DFT results

Within r²SCAN, W on the Al site at the coincidence interface between RuAl(110) and Ti-terminated TiN(111) (1.64 nm² of interface per solute atom, surface cell ratio 13:21, relative rotation 11.3°, residual TiN strain 1.7% / -1.2%) (remark: not checked against measurements; an idealized interface, with no sites tried inside the TiN; the conductor would break within itself first) is found to have a free-surface segregation energy from a substitutional site in bulk RuAl (negative if bound), solute on the RuAl fracture surface of -0.11 eV.